cubic BaSrAlNbO6 (No. 216) was studied in PBEsol (remark: doubtful: the cell and its end members may not have kept one structure), where its energy of mixing from Sr2AlNbO6 and Ba2AlNbO6 in the Fm-3m structure equals 8.195 meV/atom.